Si (Fd-3m), Pd on Si's site at the perfect screw dislocation, Burgers vector 1/2⟨110⟩, line along ⟨110⟩, core structure: glide set, reconstructed with a double period, one defect per 15.4 Å of line
functional: HSE06 on r2SCAN geometries
remark: not checked against measurements
equilibrium charge state q at the dislocation core for EF = E_VBM + Eg/2: 0.00 e
most stable charge state in the bulk with the Fermi level at mid-gap: 0.00 e
Fermi level above the bulk VBM at which the defect in the bulk changes between charge states +2 and +1: 0.07 eV
Fermi level above the bulk VBM at which the defect in the bulk changes between charge states +1 and 0: 0.36 eV
Fermi level above the bulk VBM at which the defect in the bulk changes between charge states 0 and -1: 0.87 eV